Simulation summary

HSE06 hybrid DFT gives CaPbHfTiO6 in Pm (12 GPa) (remark: doubtful: the cells may differ in a second way, such as a distortion that only some of them made, so their differences needn't come from the stated change) a calculated band gap of 3.46 eV.